Calculated properties

formula  space group  case  functional  remark  result
MgCdS2  Pmmn  (010) surface, 13.2 Å film  WC  -  theoretical band gap 1.09 eV
WV2IrO8  #44  -  r²SCAN  doubtful  formation energy -2.15 eV per atom
AgP3O8  C2/m  Pt substituting for Ag, 1 in 4  HSE  -  lattice constant a 7.727 Å; lattice constant b 4.816 Å; lattice constant c 8.464 Å; mean distance from the doped site to its 2 nearest neighbours 2.055 Å; change in volume per atom 1.997 %
CdHgZn8Se6Te4  #5  -  Stillinger-Weber (force field)  -  volume 26.0 Å³ per atom